First-principles data

a-HfO2 with 6.7 F/nm², reaction F* + Hf(MeCp)2Me(OMe) → OMe* + Hf(MeCp)2MeF (Hf(MeCp)2Me(OMe) = methoxo(methyl)bis(methylcyclopentadienyl)hafnium), A = 1.19 nm², P = 10 Pa by transition-state theory on optB88-vdW//r²SCAN+rVV10 (remark: r2SCAN+rVV10 missed its lab check on sticking probabilities; one patch of a glass that a learned potential made; the saddle may be that of another motion; the slab has a lower form) -> log10 of the net rate per site in s⁻¹ at 150 °C, ignoring competing reactions 0.3, log10 of the net rate per site in s⁻¹ at 250 °C, ignoring competing reactions 3.6, log10 of the net rate per site in s⁻¹ at 350 °C, ignoring competing reactions 3.8, log10 of the net rate per site in s⁻¹ at 450 °C, ignoring competing reactions 3.0